- the reaction SiH3N(CH3)2* → SiH2N(CH3)2* + H* on Sc/Si-terminated ScSi(010) (axes c < a < b): r²SCAN+rVV10//rev-vdW-DF2 (remark: the same calculation in rev-vdW-DF2 missed its lab check; no saddle, as the path falls straight to the products) Ea along the proposed path (from the adsorbed reactant) 0.19 eV, E_max of the proposed path vs. gas-phase reactant -1.66 eV
- Al(C2H5)3* → Al(C2H5)2* + C2H5* on the Al/Ni-terminated NiAl(110) surface with 1.2 iPr-dad nm⁻² preadsorbed, 1.64 nm² cell, iPr-dad: 1,4-diisopropyl-1,4-diazabutadiene: optB88-vdW//rev-vdW-DF2 (remark: the same calculation in rev-vdW-DF2 missed its lab check on clean surfaces' barriers; no saddle, and the path may rise further) Ea along the proposed path (from the adsorbed reactant) 0.11 eV, E_max of the proposed path vs. gas-phase reactant -1.23 eV
- dissociation of adsorbed PtF6 into adsorbed PtF5 and adsorbed F on the Si-terminated (011) surface of PtSi (b < a < c setting) precovered with 5.7 Cl per nm², periodic surface cell of 1.58 square nanometres: r²SCAN+rVV10//rev-vdW-DF2 (remark: the same calculation in rev-vdW-DF2 missed its lab check on clean surfaces' barriers; the surface itself rearranges; the layer rearranges into a higher form than its reference, and a lower one may exist; an adsorbed state may be short-lived; no saddle, as the path falls straight to the products; further bonds break past the saddle) Ea along the proposed path (from the adsorbed reactant) 0.05 eV
- the reaction Co(iPr-amd)2* → Co(iPr-amd)* + iPr-amd* on Co/Si-terminated CoSi(100) precovered with 5.1 Cl per nm², 1.56 nm² cell, iPr-amd: N,N'-diisopropylacetamidinate: optB88-vdW//rev-vdW-DF2 (remark: the same calculation in rev-vdW-DF2 missed its lab check on clean surfaces' barriers; includes a transfer of charge that depends on the cell, and is probably overstated; the surface itself rearranges; the layer rearranges into a higher form than its reference, and a lower one may exist; a lower path may have been missed; no saddle was found on the path) Ea along the proposed path (from the adsorbed reactant) 1.30 eV
- the reaction Ru(Me-amd)2(CO)2* → Ru(Me-amd)2(CO)* + CO* on Ru(0001) precovered with 1.9 Me-amd per nm², 1.59 nm² cell, Me-amd: N,N'-dimethylacetamidinate: optB88-vdW//rev-vdW-DF2 (remark: the same calculation in rev-vdW-DF2 missed its lab check on clean surfaces' barriers; no saddle, as the path falls straight to the products) Ea along the proposed path (from the adsorbed reactant) 0.20 eV, E_max of the proposed path vs. gas-phase reactant -3.40 eV
- reaction IrCp(CO)2* → Ir(CO)2* + (Cp)* on Ir(211) precovered with 7.7 O per nm², periodic surface cell of 1.82 square nanometres: r²SCAN+rVV10//rev-vdW-DF2 (remark: the same calculation in rev-vdW-DF2 missed its lab check on clean surfaces' barriers; an adsorbed state may be short-lived; the barrier may be too high, as the path starts above the reactants' lowest state; no saddle was found on the path) Ea along the proposed path (from the adsorbed reactant) 0.31 eV
- dissociation of adsorbed SiH3Cl into adsorbed SiH3 and adsorbed Cl on the Si-terminated (111) surface of CoSi2 precovered with 3.4 ethylcyclopentadienyl (EtCp) per nm², periodic surface cell of 1.49 square nanometres: rev-vdW-DF2 (remark: this method missed its lab check on clean surfaces' barriers; the layer has a lower arrangement that the search missed; no saddle, and the path may rise further) Ea along the proposed path (from the adsorbed reactant) 2.18 eV, E_max of the proposed path vs. gas-phase reactant 1.84 eV
- reaction Zn(Me-amd)(C2H5)* → Zn(C2H5)* + Me-amd* on Ni(111), Me-amd: N,N'-dimethylacetamidinate: RPBE//rev-vdW-DF2 (remark: no saddle was found on the path) Ea along the proposed path (from the adsorbed reactant) 0.00 eV, E_max of the proposed path vs. gas-phase reactant -0.13 eV
- the reaction Sc(Me-amd)Cp2* → Sc(Me-amd)(Cp)* + (Cp)* on Al/Sc-terminated Al3Sc(111), Me-amd: N,N'-dimethylacetamidinate: r²SCAN+rVV10//rev-vdW-DF2 (remark: the same calculation in rev-vdW-DF2 missed its lab check; no saddle, as the path falls straight to the products) Ea along the proposed path (from the adsorbed reactant) 0.14 eV, E_max of the proposed path vs. gas-phase reactant -1.16 eV
- reaction AlH2(Me-amd)* → AlH(Me-amd)* + H* on Al/Cu-terminated θ-CuAl2(101), Me-amd: N,N'-dimethylacetamidinate: RPBE//rev-vdW-DF2 (remark: no saddle, as the path falls straight to the products) Ea along the proposed path (from the adsorbed reactant) 0.03 eV, E_max of the proposed path vs. gas-phase reactant -0.22 eV
- surface reaction SiCl2F_ads → SiCl2_ads + F_ads on C54-type TiSi2(131) terminated by both Si and Ti atoms (axis convention a < b < c): r²SCAN+rVV10//rev-vdW-DF2 (remark: the same calculation in rev-vdW-DF2 missed its lab check; no saddle, as the path falls straight to the products; further bonds break past the saddle) Ea along the proposed path (from the adsorbed reactant) 0.08 eV
- SiH2CH3* → SiHCH3* + H* on Pt(111): r²SCAN+rVV10//rev-vdW-DF2 (remark: the same calculation in rev-vdW-DF2 missed its lab check; no saddle was found on the path; a reactant or product has no intact minimum; further bonds break past the saddle) Ea along the proposed path (from the adsorbed reactant) 0.01 eV